At the HISS level, MoBr4 in C2/m (+0.8% uniaxial strain along [001]) shows a magnetization M of 0.20 μB per atom.